tetragonal (P42/nmc) ZrO2 with Ca on 3.12% of the cation sites and compensating vacancies on 1.56% of the O sites, clamped to the polar phase's (001) plane at -1% biaxial strain, in its own lowest orientation, one quasi-random Zr31CaO63 cell by r²SCAN+rVV10 → cell volume normalised by the number of cation sites 33.42 Å3, σ∥ (mean in-plane stress, tensile positive) -2.7 GPa
Gd,Ga-codoped polar orthorhombic (Pca2_1) Hf0.5Zr0.5O2 with Gd on 3.12% and Ga on 3.12% of the cation sites and compensating vacancies on 1.56% of the O sites, no applied stress, one quasirandom Hf15Zr15GdGaO63 supercell, single-domain homogeneous reversal, Pbcm-mediated, O crossing from one side of the cation planes to the other by r²SCAN+rVV10 (remark: 4f levels left out) → volume per cation site (TS) 32.85 Å3, calculated bandgap energy (at the transition state) 3.85 eV
Ca-doped tetragonal (P42/nmc) ZrO2 with Ca on 3.12% of cation sites and compensating vacancies on 1.56% of O sites, zero stress, one Zr31CaO63 special quasirandom structure (SQS) by r²SCAN+rVV10 → cell volume normalised by the number of cation sites 33.62 Å3
polar orthorhombic (Pca21) Hf0.5Zr0.5O2 with Ga on 6.25% of the cation sites and compensating vacancies on 1.56% of the O sites, (001) film at 0% biaxial strain, one quasi-random Hf15Zr15Ga2O63 cell, uniform polarization reversal with the polar and spacer layers swapping roles by r²SCAN+rVV10 → volume per cation site (TS) 33.38 Å3, calculated bandgap energy (at the transition state) 4.09 eV
wurtzite GaN with Zn on 8.33% of the cation sites and Hf on 8.33% of the cation sites, stress-free, one quasi-random Ga40Zn4Hf4N48 cell, lowest unconstrained path found for polarization reversal in 48 formula units by r²SCAN+rVV10 → volume per cation site (TS) 23.82 Å3, transition-state c/a ratio 1.624, calculated bandgap energy (at the transition state) 1.88 eV
Zn/Ti co-substituted wurtzite GaN with cation-site fractions of 16.7% Zn and 16.7% Ti, zero stress, single Ga32Zn8Ti8N48 SQS, homogeneous polarization switching via the nonpolar h-BN-like phase by r²SCAN+rVV10 → volume per cation site (TS) 22.33 Å3, transition-state c/a ratio 1.377, calculated bandgap energy (at the transition state) 0.98 eV
layered hexagonal (held flat) Al0.75Sc0.25N with Y on 16.7% of the cation sites, clamped to the wurtzite phase's (0001) plane at +3% biaxial strain, one quasi-random Al28Sc12Y8N48 cell by r²SCAN+rVV10 → cell volume normalised by the number of cation sites 23.26 Å3, lattice parameter ratio c/a 1.306, σ∥ (mean in-plane stress, tensile positive) -6.0 GPa
polar orthorhombic (Pca21) HfO2, stress-free, uniform polarization reversal through the tetragonal structure by r²SCAN+rVV10 → volume per cation site (TS) 33.14 Å3, calculated bandgap energy (at the transition state) 5.25 eV
wz-AlN with a cation-site Y concentration of 8.33%, (0001) growth plane, -1% biaxial strain, disorder represented by a single quasi-random Al44Y4N48 supercell by r²SCAN+rVV10 → cell volume normalised by the number of cation sites 21.51 Å3, lattice parameter ratio c/a 1.613, ⟨u⟩ 0.3813, σ∥ (mean in-plane stress, tensile positive) -4.3 GPa
non-polar orthorhombic Hf0.5Zr0.5O2 (space group Pbcn) co-doped with 12.5 cat.% Lu and 12.5 cat.% Nb, zero stress, one Hf12Zr12Lu4Nb4O64 special quasirandom structure (SQS) by r²SCAN+rVV10 → cell volume normalised by the number of cation sites 36.78 Å3
monoclinic P21/c ZrO2 with 6.25% cation-site Lu doping and 1.56% of O sites vacant for charge compensation, lattice-matched to the polar phase's (001) plane under +2% biaxial strain, own minimum-energy orientation, cation disorder from a single Zr30Lu2O63 SQS by r²SCAN+rVV10 → cell volume normalised by the number of cation sites 35.45 Å3, σ∥ (mean in-plane stress, tensile positive) 0.0 GPa
Al,Sc-codoped polar orthorhombic (Pca2_1) HfO2 with Al on 6.25% and Sc on 6.25% of the cation sites and compensating vacancies on 3.12% of the O sites, stress-free, single Hf28Al2Sc2O62 special quasirandom structure, collective polarization reversal through the nonpolar tetragonal intermediate by r²SCAN+rVV10 (remark: the tetragonal structure is distorted) → volume per cation site (TS) 32.67 Å3, calculated bandgap energy (at the transition state) 4.53 eV
strontium-doped ZrO2 in the polar Pca2_1 phase, Sr on 3.12% of cation sites with compensating V_O on 1.56% of O sites, biaxially strained (+1%) (111) film, single Zr31SrO63 SQS, coherent polarization reversal through the tetragonal structure by r²SCAN+rVV10 → volume per cation site (TS) 34.37 Å3, calculated bandgap energy (at the transition state) 4.23 eV
Mg/Ta co-substituted wurtzite AlN with cation-site fractions of 25% Mg and 12.5% Ta, (0001)-oriented film at -2% epitaxial strain, biaxial, one Al30Mg12Ta6N48 special quasirandom structure, uniform switching through the hexagonal layered (h-BN-type) phase by r²SCAN+rVV10 → volume per cation site (TS) 19.72 Å3, transition-state c/a ratio 1.452, calculated bandgap energy (at the transition state) 0.95 eV
AlN, layered hexagonal, buckling suppressed by constraint, cation-site dopants Zn (16.7%) and Ti (16.7%), zero stress, one Al32Zn8Ti8N48 special quasirandom structure (SQS) by r²SCAN+rVV10 → cell volume normalised by the number of cation sites 20.50 Å3, lattice parameter ratio c/a 1.269
wurtzite AlN with Sc on 16.7% of the cation sites, (0001) film at 0% biaxial strain, one quasi-random Al40Sc8N48 cell, lowest unconstrained path found for polarization reversal in 48 formula units by r²SCAN+rVV10 → volume per cation site (TS) 22.13 Å3, transition-state c/a ratio 1.589, calculated bandgap energy (at the transition state) 3.97 eV
polar orthorhombic (Pca21) Hf0.5Zr0.5O2 with Gd on 6.25% of the cation sites and Ta on 6.25% of the cation sites, stress-free, one quasi-random Hf14Zr14Gd2Ta2O64 cell, uniform polarization reversal with the polar and spacer layers swapping roles by r²SCAN+rVV10 (remark: another path to the same state is lower; 4f levels left out) → volume per cation site (TS) 36.09 Å3, calculated bandgap energy (at the transition state) 4.64 eV
rocksalt AlN co-doped with 2.08% Mg on the cation sublattice and 2.08% O on the anion sublattice, zero stress, one Al47MgN47O special quasirandom structure (SQS) by r²SCAN+rVV10 → cell volume normalised by the number of cation sites 16.47 Å3
ZrO2 (Pca2₁) doped with Ce at 6.25% of the cation sublattice, (111) growth plane, +2% biaxial strain, disorder represented by a single quasi-random Zr30Ce2O64 supercell by r²SCAN+rVV10 → cell volume normalised by the number of cation sites 35.18 Å3, d_polar, anion average, referenced to fluorite sites 0.255 Å, σ∥ (mean in-plane stress, tensile positive) 6.3 GPa
HfO2 in the tetragonal P42/nmc phase with 3.12% gadolinium and 3.12% niobium substitution on the cation sublattice, zero stress, one Hf30GdNbO64 special quasirandom structure (SQS) by r²SCAN+rVV10 → cell volume normalised by the number of cation sites 33.18 Å3
layered hexagonal (held flat) AlN with Zn on 8.33% of the cation sites and Si on 8.33% of the cation sites, stress-free, one quasi-random Al40Zn4Si4N48 cell by r²SCAN+rVV10 → cell volume normalised by the number of cation sites 19.48 Å3, lattice parameter ratio c/a 1.271
Ca/Hf co-substituted wurtzite GaN with cation-site fractions of 4.17% Ca and 4.17% Hf, zero stress, single Ga44Ca2Hf2N48 SQS, homogeneous polarization switching via the nonpolar h-BN-like phase by r²SCAN+rVV10 → volume per cation site (TS) 22.77 Å3, transition-state c/a ratio 1.398, calculated bandgap energy (at the transition state) 1.80 eV
wurtzite GaN with Sc on 33.3% of the cation sites, (0001) film at -1% biaxial strain, one quasi-random Ga32Sc16N48 cell, lowest unconstrained path found for polarization reversal in 48 formula units by r²SCAN+rVV10 → volume per cation site (TS) 24.67 Å3, transition-state c/a ratio 1.635, calculated bandgap energy (at the transition state) 2.63 eV
Ca/Hf co-substituted wurtzite AlN with cation-site fractions of 16.7% Ca and 16.7% Hf, (0001) growth plane, 0% biaxial strain, disorder represented by a single quasi-random Al32Ca8Hf8N48 supercell by r²SCAN+rVV10 → cell volume normalised by the number of cation sites 24.21 Å3, lattice parameter ratio c/a 1.559, ⟨u⟩ 0.3898, σ∥ (mean in-plane stress, tensile positive) 0.0 GPa